Computed values

tetragonal ZnMg4S5 (space group I4/m) / PBE / volume 17.6 Å³/atom
cubic AlInCs2Cl6 (space group Fm-3m), on the lattice of Cs2InAlBr6 / HSE06@PBE / theoretical smallest direct gap 4.508 eV
monoclinic NbYO4 (space group P2/c), +2% biaxial strain in the (010) plane / SevenNet-l3i5 (machine-learned potential) / energy relative to the unstrained cell 8.649 meV/atom / mean in-plane stress, positive in tension 5.276 GPa
1T-TaS2 (space group P-3m1), +0.5% uniaxial strain along [1-100] / PBE+D3(BJ) / density of states within about 0.2 eV of the Fermi level 0.473 states/eV per atom / mean Fermi velocity 5.526 10⁵ m/s / energy relative to the unstrained cell 0.272 meV/atom / uniaxial stress, positive in tension 0.845 GPa